ZrAuGa [F-43m, no. 216] by SevenNet-l3i5 (machine-learned potential) -> lowest Γ-point phonon frequency excluding acoustic modes (imaginary reported as negative) 148.5 cm⁻¹
YPd2Al [P63/mmc], +3.38% shear strain between [11-20] and [1-100] by PET-OMAD-S (machine-learned potential) -> lowest Γ-point phonon frequency excluding acoustic modes (imaginary reported as negative) 77.20 cm⁻¹
niobium [Fddd, no. 70], +1.5% equibiaxial strain in (010), other strain components zero by r²SCAN -> lowest Γ-point phonon frequency excluding acoustic modes (imaginary reported as negative) 33.65 cm⁻¹
GeSi8C [R3m, no. 160], P = 8 GPa by PBEsol -> lowest Γ-point phonon frequency excluding acoustic modes (imaginary reported as negative) 60.16 cm⁻¹
SnSi5 [P2/m] by GFN1-xTB (tight binding) -> lowest Γ-point phonon frequency excluding acoustic modes (imaginary reported as negative) 40.47 cm⁻¹
VNi5 [C2/m, no. 12], +0.5% axial strain in the [001] direction by PET-OMat-S (machine-learned potential) -> lowest Γ-point phonon frequency excluding acoustic modes (imaginary reported as negative) 172.6 cm⁻¹
YCuPdIn [F-43m, no. 216] by HSE06 -> lowest Γ-point phonon frequency excluding acoustic modes (imaginary reported as negative) 71.04 cm⁻¹
cadmium gallate [Fd-3m, no. 227], in the CdIn2O4 lattice by r²SCAN -> lowest Γ-point phonon frequency excluding acoustic modes (imaginary reported as negative) 72.17 cm⁻¹, one-third of the trace of the high-frequency dielectric tensor 4.942, long-wavelength refractive index n∞ averaged over polarisation directions 2.223, birefringence (ne − no) 0.000
Ba3MoSe6 [C2/m, no. 12] by PBEsol -> lowest Γ-point phonon frequency excluding acoustic modes (imaginary reported as negative) -152.7 cm⁻¹
Hg2Mg4SeTe5 [P3m1, no. 156], uniaxially strained by +1.6% along [11-20], zero transverse strain by PBEsol -> lowest Γ-point phonon frequency excluding acoustic modes (imaginary reported as negative) 15.47 cm⁻¹
Sc3Co [P63/mmc], on the lattice of Sc3Sn by r²SCAN (remark: doubtful: the cells may be in different spin or electronic states, so their differences needn't come from the stated change) -> lowest Γ-point phonon frequency excluding acoustic modes (imaginary reported as negative) -811.2 cm⁻¹
TaNb3B4 [Cm, no. 8] by r²SCAN -> lowest Γ-point phonon frequency excluding acoustic modes (imaginary reported as negative) 188.1 cm⁻¹
MgZn2SeTe2 [Imm2, no. 44], +4.5% [100]/[010] shear strain by r²SCAN -> lowest Γ-point phonon frequency excluding acoustic modes (imaginary reported as negative) 57.25 cm⁻¹, one-third of the trace of the high-frequency dielectric tensor 6.394, long-wavelength refractive index n∞ averaged over polarisation directions 2.529
ZrAgAu4 [F-43m, no. 216], in the ZrAgCu4 lattice by HSE06 -> lowest Γ-point phonon frequency excluding acoustic modes (imaginary reported as negative) -70.78 cm⁻¹
calcium thioaluminate [R-3m, no. 166] by LDA -> lowest Γ-point phonon frequency excluding acoustic modes (imaginary reported as negative) 57.16 cm⁻¹
cesium hexachloroniobate(V) [R-3, no. 148], P = 8 GPa by r²SCAN -> lowest Γ-point phonon frequency excluding acoustic modes (imaginary reported as negative) 85.43 cm⁻¹